compound; space group; system; functional; result; expt.
Pb₃O₄; P2₁/c; -; r²SCAN+rVV10; "density ρ 8.889 g/cm³; avg. NN distance rNN 2.178 Å; lattice parameter a 8.412 Å; lattice parameter b 5.171 Å; cell length c 5.930 Å; lattice parameter β (conventional cell) 96.79 °"; Pb3O4 (minium, P42/mbc): density 8.924 g/cm³ (X-ray density)
RhSn2; Fm-3m; -1% biaxial strain in the (001) plane; r2SCAN; "density ρ 8.921 g/cm³; avg. NN distance rNN 2.740 Å; distance from tin to the closest atom in its first coordination shell 2.740 Å; longest Sn–neighbour distance in the first coordination sphere 2.740 Å; strain along the (001) plane normal 1.154 %"; unstrained RhSn2 (CoGe2 type): density 9.39 g/cm³ (low-temperature form)
NaLi₂Se₂S₇; Imm2; -; r2SCAN; "density ρ 2.663 g/cm³; avg. NN distance rNN 2.267 Å; lattice parameter a 6.838 Å; lattice parameter b 10.53 Å; cell length c 7.260 Å; mean nearest-neighbour (NN) separation for selenium 2.134 Å"; -
CuAg; Pmmn; -; r2SCAN; "density ρ 9.773 g/cm³; avg. NN distance rNN 2.648 Å; lattice parameter a 2.786 Å; lattice parameter b 4.475 Å; cell length c 4.673 Å; average distance from the Cu site to its 12 nearest neighbors 2.734 Å"; CuAg (amorphous): density 9.75 g/cm³ (metallic glass)
Au2CdSnS4; I-42m; -; r2SCAN; "density ρ 6.472 g/cm³; avg. NN distance rNN 2.474 Å; lattice parameter a 5.789 Å; cell length c 11.54 Å; average distance from the Au site to its 4 nearest neighbors 2.503 Å"; -
TiIrRhCu; F-43m; -; r2SCAN; "density ρ 12.33 g/cm³; avg. NN distance rNN 2.610 Å; lattice parameter a 6.027 Å; average distance from the Rh site to its 8 nearest neighbors 2.610 Å"; -
B1 ZnSe; -; +1% equibiaxial strain in (001); r2SCAN; "density ρ 6.310 g/cm³; avg. NN distance rNN 2.635 Å; distance from selenium to the closest atom in its first coordination shell 2.635 Å; longest Se–neighbour distance in the first coordination sphere 2.685 Å; strain along the (001) plane normal -0.856 %"; unstrained ZnSe (F-43m): density 5.27 g/cm³ (Irtran 4)
Cs₂RbBi₃Te₂SSe₃; P1; -; r2SCAN; "density ρ 5.863 g/cm³; avg. NN distance rNN 3.073 Å; lattice parameter a 7.631 Å; lattice parameter b 7.636 Å; cell length c 8.795 Å; Cs–neighbour distance averaged over the 6 closest atoms 3.636 Å"; -